Computed values

r2SCAN run on Mg2PtAg (space group Cmmm) finished: E_f = -0.5 eV/atom
r2SCAN run on Ti₂PdNi₃Al₂ intermetallic (space group P4̄m2, tetragonal) finished: lattice constant a = 4.198 Å, unit-cell parameter c = 5.969 Å, theoretical density = 6.821 g/cm^3, average nearest-neighbor distance = 2.552 Å, min. Pd–1NN distance = 2.595 Å, d_max from Pd to its first coordination shell = 2.624 Å
PBEsol run on potassium lanthanum bromide (K₃LaBr₆) (space group C2/m, monoclinic) finished: volume = 39 Å³ per atom
PBEsol run on MgCd₃Te₂SSe (space group Pm, monoclinic) finished: volume = 30 Å³ per atom
SCAN+rVV10 run on LuScS₂BrCl (space group Pmm2, orthorhombic) finished: enthalpy of mixing ΔH_mix from the Pmm2 end members LuScS₂Br₂ and LuScS₂Cl₂ = 4.165 meV atom⁻¹
HSE06 run on Na₂Ga₂O₂SSe (space group Pm, monoclinic), under biaxial strain of +1% in the (001) plane finished: computed bandgap = 3.5 eV
r2SCAN+rVV10 run on Pb₅STe₄ (space group R3m, rhombohedral) finished: E_f = -0.3 eV/atom
PBEsol run on potassium lutetium oxide (KLuO₂) (space group P6₃/mmc, hexagonal) finished: lowest zone-centre optic mode frequency (negative when imaginary) = 41.61 cm^-1, mean clamped-ion dielectric constant = 3.747, zero-frequency electronic refractive index (directional average) = 1.936, Δn (ne − no) = -0.158
optPBE-vdW run on Sr₂CN₂F₂ (space group P3̄m1, trigonal), ε_[11̄00] = +1%, uniaxial finished: lowest zone-centre optic mode frequency (negative when imaginary) = 66.87 cm^-1
HSE12 run on potassium sodium cadmium telluride (KNaCdTe₂) (space group I4̄m2, tetragonal) finished: computed bandgap = 2.0 eV
LDA run on scandium titanium indium oxide (Sc₂TiInO) (space group P4/mmm, tetragonal) finished: net magnetization = 0.0 μB/atom
HSE06 run on cesium rubidium iron oxide (CsRb₃Fe₂O₄) (space group Amm2, orthorhombic) finished: computed bandgap = 1.1 eV
r2SCAN run on ScZrRuAu intermetallic (space group P4mm, tetragonal) finished: theoretical density = 9.851 g/cm^3, average nearest-neighbor distance = 2.827 Å, lattice constant a = 3.276 Å, unit-cell parameter c = 6.819 Å, mean Au-site bond distance (CN = 8) = 2.945 Å
rVV10 run on AsSBr (space group P1̄, triclinic), external pressure of 4 GPa finished: lattice constant a = 3.675 Å, lattice parameter b = 6.363 Å, unit-cell parameter c = 6.807 Å, theoretical density = 4.490 g/cm^3, average nearest-neighbor distance = 2.576 Å, min. As–1NN distance = 2.439 Å
r2SCAN run on Nb₅In₃ intermetallic (space group Cmmm, orthorhombic) finished: lowest zone-centre optic mode frequency (negative when imaginary) = 107.0 cm^-1
HSE03 run on BaCdCO₃F₂ (space group P6₃/m, hexagonal) finished: computed minimum direct energy gap = 5.276 eV